Computed values

We ran r2SCAN+rVV10 on a tetragonal YSi2(001)/Heusler Co2FeSi(100) stack and found that its work of separation per unit area is 5.53 J/m^2, its minimum interfacial distance is 2.29 Å and its contact potential difference Φ(YSi2) − Φ(Co2FeSi) is 0.198 eV.
We ran r2SCAN+rVV10 on a hexagonal PrBr3(10-10)/cubic GaAs(111)B stack and found that its work of separation per unit area is 0.0928 J/m^2, its minimum interfacial distance is 2.80 Å and its interface dipole is 0.0815 eV.
When a tetragonal CdZnTe2(100) [zincblende (110)]/TiSi2-type RuAl2(111) stack is calculated with r2SCAN+rVV10, the work of separation per unit area is 1.26 J/m^2, the minimum interfacial distance is 2.48 Å and the interface dipole is 0.361 eV.
When Mo(110)/Nb2C(0001) is calculated with r2SCAN+rVV10, the interface separation energy is 5.32 J/m^2, the work of adhesion Wad (at most 2γ_metal) is 5.32 J/m^2, the Young contact angle θY is 54.7 ° and the metal–substrate distance is 2.41 Å.